In3NAs2 (P3m1), neutral In interstitial, 24-atom cell by GGA-PBEsol → density of electronic states g(E) within roughly 0.4 eV on either side of the Fermi level 0.155 states/eV per atom
PdNiGe2 (P21/m), (010) surface, 5.3 Å film by GGA-PBE → specific surface energy 1.13 J m-2